{"formula": "EuY₂O₄I", "sg": "P4/mmm, tetragonal", "case": "with the lattice vectors of EuSb₂O₄I", "xc": "DFT (r2SCAN)", "remark": "without LO-TO splitting", "ω_max(Γ) [1/cm]": 563}